## ZrNi$_2$Si$_2$ (Fmmm, #69)
HSE06 results
calculated electronic band gap: 0.00 eV

## Ag$_2$BiO$_3$ (Pnn2, #34), Hg substituting for Ag (3-fold site), 1 in 8
r²SCAN results
remark: doubtful: a missing or small moment may come from starting with too little spin, or none
substitutional energy: 0.27 eV

## ZrRu$_2$Si$_2$ (I4/mmm, #139)
optB88-vdW results
density of states N(E) averaged over approximately E$_F$ ± 0.4 eV: 0.445 states/eV per atom

## chalcopyrite AgGaS2 (I-42d), Zr substituting for Ga, 25% Zr
HSE12 results
calculated largest gap near E$_F$: 1.607 eV
calculated E$_{gap}$ (HOMO-LUMO): 0.478 eV
total spin magnetic moment of the cell: 1 μ_B
highest spin moment of any atom: 0.618 μ_B
experimental value: undoped AgGaS2 (I-42d): band gap 2.64 eV (300 K, direct, absorption)

## LuO$_2$(010) (C2/m, #12), 3.6 Å film
r²SCAN results
surface energy σ: 1.43 J/m2

## Ca$_2$HfZrSb$_4$ (P2/m, #10), neutral Hf-on-Zr antisite, 32-atom cell, from the pure elements
SCAN+rVV10 results
remark: doubtful: it includes the strain energy of another functional's geometry
E$_{form}$: 0.46 eV

## Y$_3$MnAl$_3$Ge$_2$ (P-62m, #189), neutral Y-on-Al antisite, 27-atom cell
r²SCAN results
remark: not the ground state
mean radial displacement of the defect's first coordination shell (positive outward): 0.102 Å
largest displacement of a host atom: 0.151 Å

## TaWMoSi6 (I4mm)
HSE06 results
density of states N(E) averaged over approximately E$_F$ ± 0.2 eV: 0.154 states/eV per atom

## NiSe$_5$SF$_2$ (P1, #1)
rev-vdW-DF2 results
conduction-band effective mass: 0.96 mₑ

## Hf$_2$Si (I4/mcm, #140)
HSE06 results
density of states N(E) averaged over approximately E$_F$ ± 0.2 eV: 0.265 states/eV per atom

## WMoAl$_{10}$ (P312, #149), Cd substituting for Al (site 1 of 5), 1 in 30
r²SCAN results
substitutional energy: 1.49 eV

## Ca2Mg2Cu (R-3m)
r2SCAN-L results
remark: doubtful: it includes the strain energy of another functional's geometry
formation energy per atom: -0.06 eV/atom

## Cu$_4$Al (P2$_1$3, #198), Cd substituting for Al, 1 in 8
r2SCAN+SOC results
density of states N(E) averaged over approximately E$_F$ ± 0.4 eV: 0.294 states/eV per atom

## HfZrCSi(110) (P4/mmm, #123), 7.5 Å film
r²SCAN results
remark: doubtful
workfunction: 4.68 eV

## ZrAuIn(10-10) (P-62m, #189), 18.7 Å film
GGA-PBEsol results
surface energy σ: 1.61 J/m2

## Mg$_3$ZnHgSTe$_4$ (Cm, #8)
PET-MAD-S 1.6+D3(BJ) (machine-learned potential) results
Hill shear modulus: 13.97 GPa
Young's modulus (Voigt–Reuss–Hill average): 37.61 GPa
maximum zone-centre vibrational frequency of the computational cell: 377.1 cm-1
isotropic Poisson ratio (VRH): 0.346
isotropic aggregate V$_P$: 3.509 km/s
polycrystalline transverse sound velocity: 1.700 km/s